Calculated properties

a single Ru adatom at a B step (with a triangular microfacet) of Pd(111); GGA-PBEsol (remark: the adatom is metastable, as it's lower once it enters or rearranges the surface); nearest-neighbour distance to Pd at the foot of the step: 2.50 Å; Bader charge at the foot of the step: 0.34 e; Hirshfeld spin moment, absolute value, at the step's foot: 2.33 μ_B